Calculated properties

We ran harmonic transition-state theory on rev-vdW-DF2 on the reaction cyclo[C(CHC)CCCHCHCH]* → CCHCHCHC(C)CHC* on Ru(0001) (remark: this method missed its lab check on barriers) and found that its 200 °C forward rate constant, log10(k/s⁻¹) is 4.0, its 300 °C forward rate constant, log10(k/s⁻¹) is 5.6, its 400 °C forward rate constant, log10(k/s⁻¹) is 6.8 and its log10 k_r (s⁻¹) for the reverse reaction at 300 °C is 2.8. When the loss of one H atom from adsorbed BHCl2 to the Mo(110) surface, leaving BCl2* and H* is calculated with harmonic transition-state theory on optB88-vdW//rev-vdW-DF2 (remark: the same calculation in rev-vdW-DF2 missed its lab check on barriers), the 200 °C forward rate constant, log10(k/s⁻¹) is 9.0, the 300 °C forward rate constant, log10(k/s⁻¹) is 9.8, the 400 °C forward rate constant, log10(k/s⁻¹) is 10.4, the log10 k_b (s⁻¹ per site, unit coverages) at 300 °C is 9.9 and the common logarithm of the reaction probability per molecule striking the surface from the gas at 300 °C is 0.0.